DFT results

[transition-state theory on r²SCAN+rVV10] α-quartz SiO2(0001) with 9.7 geminal silanols per nm², reaction O-H* + HfCl4 → O-HfCl3* + HCl (first ligand exchange), 1.44 nm² simulation cell (remark: this method missed its lab check on barriers; a higher saddle may lie on the way; the products lie above the transition state): log10 of the rate of crossing the barrier in s⁻¹ (from the gas at 1 Torr, per free site, 300 °C) = 4.4, log10 of the rate of crossing the barrier in s⁻¹ (from the gas at 1 Torr, per free site, 400 °C) = 3.8, log10 of the rate constant of crossing the barrier in s⁻¹ (from the adsorbed state, 100 °C) = 3.9, log10 of the rate constant of crossing the barrier in s⁻¹ (from the adsorbed state, 200 °C) = 5.7, log10 of the rate constant of crossing the barrier in s⁻¹ (from the adsorbed state, 300 °C) = 6.9, log10 of the rate constant of crossing the barrier in s⁻¹ (from the adsorbed state, 400 °C) = 7.7
[transition-state theory on ωB97M-V//r²SCAN+rVV10] otherwise hydrogen-covered silicon (001)-(2×1) surface, reaction GeH4(g) → GeH3* + H* (dissociative adsorption; GeH3 goes to the Ge atom and H to the Si atom) at the two atoms of one dimer (bare Si and bare Ge), 2.36 nm² simulation cell (remark: r2SCAN+rVV10 missed its lab check on barriers): log10 of the rate of crossing the barrier in s⁻¹ (from the gas at 1 Torr, per free site, 400 °C) = 1.9, log10 of the rate of crossing the barrier in s⁻¹ (from the gas at 1 Torr, per free site, 600 °C) = 2.2, log10 of the rate of crossing the barrier in s⁻¹ (from the gas at 1 Torr, per free site, 800 °C) = 2.4, log10 of the rate of crossing the barrier in s⁻¹ (from the gas at 1 Torr, per free site, 1000 °C) = 2.6, log10 of the rate constant of crossing the barrier in s⁻¹ (from the adsorbed state, 400 °C) = 8.6, log10 of the rate constant of crossing the barrier in s⁻¹ (from the adsorbed state, 600 °C) = 9.4